formula  symmetry  method  remark  result
BaHOCl  Pnma  r2SCAN  doubtful: this method may have relaxed the cell to another structure than the given one  cell volume per atom 18.1 Å^3/atom
Co2NiPtCu6  Pm  LDA  -  mean density of states in a window of roughly ±0.4 eV centred on EF 0.799 states/eV per atom; spin polarization P close to the Fermi level -39.93 %; largest local magnetic moment (spin contribution) 1.500 μ_B